Computed values

KNa2Cu3P2 in R-3m, Sr substituting for Na, 1 in 8 by hybrid DFT (HSE06) (remark: doubtful: it includes the strain energy of another functional's geometry) => substitution energy -0.3 eV
cubic MgCa3Sr in Pm-3m, Eu_Sr, 1 out of 6 by DFT-PBEsol => substitution energy 0.0 eV
tetragonal HgPd5As in P4/mmm, Cu_Pd (12-fold site), 1 out of 20 by SevenNet-l3i5 (machine-learned potential) => substitution energy 0.2 eV
monoclinic Ga8PAs6Sb in Pm, Sn_As (site 6 of 6), 1 out of 12 by hybrid DFT (HSE06) (remark: doubtful: it includes the strain energy of another functional's geometry) => substitution energy 2.0 eV
KNaEuNbO5 in P4/nmm, W substituting for Nb, 1 in 4 by DFT-PBEsol => substitution energy 0.6 eV
rhombohedral Al2Hf2Si2C5 in R3m, Cd_Al (3-fold site), 1 out of 8 by mBEEF (remark: doubtful: it includes the strain energy of another functional's geometry) => substitution energy 4.5 eV
hexagonal In3Rh2Sc3 in P-62m, Ir_Rh, 1 out of 6 by r2SCAN+SOC => substitution energy 0.0 eV
Sn4SSe7, Cl_Se (site 7 of 7) in a sheet, 1 out of 21 by r2SCAN+rVV10 (remark: doubtful) => substitution energy -0.8 eV
SrMgRh2Ge2 in P4mm, As substituting for Ge (site 1 of 2), 1 in 8 by DFT (r2SCAN) => substitution energy -0.2 eV
ReSTe in F-43m, Ge substituting for Re, 1 in 16 by SevenNet-0 (machine-learned potential) => substitution energy 1.1 eV
Hf2Ti3C4 in C2/m, Si substituting for C (next to 1 Hf and 5 Ti), 1 in 12 by MACE-MPA-0 (machine-learned potential) => substitution energy 2.6 eV
tetragonal SnGe3Si6 in I-4m2, B_Si (next to 2 Ge and 2 Si), 1 out of 30 by DFT-PBEsol (remark: doubtful) => substitution energy 0.7 eV
trigonal Nb8CN3 in P-3m1, Cl_N (site 2 of 2), 1 out of 12 by BEEF-vdW (remark: doubtful: it includes the strain energy of another functional's geometry) => substitution energy 4.5 eV
CdClI, F substituting for Cl in a sheet, 1 in 12 by DFT (r2SCAN) => substitution energy -1.4 eV
monoclinic Hf8C4N3 in C2/m, Ti_Hf (next to 4 C and 1 N), 1 out of 16 by BEEF-vdW (remark: doubtful: it includes the strain energy of another functional's geometry) => substitution energy 0.3 eV
cubic AlPt3 in Pm-3m, Au_Pt, 1 out of 24 by DFT-PBEsol => substitution energy 0.6 eV
monoclinic Sn8Si7C in Cm, Pb_Sn (site 2 of 8), 1 out of 24 by PET-MAD-S 1.6 (machine-learned potential) => substitution energy 0.6 eV
stannite-type ZnCu2GeS4, Sc_Cu, 1 out of 8 by BLYP (remark: doubtful: it includes the strain energy of another functional's geometry) => substitution energy -2.5 eV
Zr2MoFe3 in R-3m, Ti substituting for Zr, 1 in 12 by hybrid DFT (HSE06) (remark: doubtful: it includes the strain energy of another functional's geometry) => substitution energy 0.2 eV
triclinic InHS in P-1, Cl_S, 1 out of 8 by PET-OMat-S+D3(BJ) (machine-learned potential) => substitution energy 0.1 eV
monoclinic MgH4O2At2 in C2/m, S_O, 1 out of 8 by MS-PBEl (remark: doubtful: it includes the strain energy of another functional's geometry) => substitution energy 2.9 eV
ZnCo2O4 in I41/amd, Cd substituting for Co, 1 in 8 by hybrid DFT (HSE06) (remark: doubtful: it includes the strain energy of another functional's geometry) => substitution energy 4.3 eV
tetragonal Ir4NbY2Si3 in P-4m2, Al_Si (5-fold site), 1 out of 12 by hybrid DFT (HSE06) => substitution energy 0.7 eV
monoclinic Zn3SSe2 in Cc, I_S, 1 out of 6 by hybrid DFT (HSE06) (remark: doubtful: it includes the strain energy of another functional's geometry) => substitution energy 2.8 eV